Simulation summary

## three-Hf-backed O dangling-bond trap near the amorphous HfO2/single-layer WS2 interface, 1.5 Å into the amorphous HfO2 from interface 2
TASK results
remark: one site in one model; shallow levels aren't counted
stable charge state across the band gap of monolayer WS2: -1 e